| formula | system | functional | remark | ⟨dNN⟩ around Hg [Å] | minimum nearest-neighbour distance of Hg [Å] | maximum Hg–ligand bond length [Å] | Hg off-centering distance [Å] | magnetic moment per dopant atom [μB] | mean radius R1 of the replaced atom's first coordination shell in the dopant-free host [Å] |
|---|---|---|---|---|---|---|---|---|---|
| P63mc GaN containing 1.2×10²¹ cm⁻³ of Hg_Ga substitutional defects (2.78% of Ga sites) | neutral dopants in a periodic supercell, lattice constants fixed at the undoped r2SCAN values, 3m site symmetry | r2SCAN | not checked against measurements | 2.206 | 2.174 | 2.216 | 0.08 | 0.99 | 1.948 |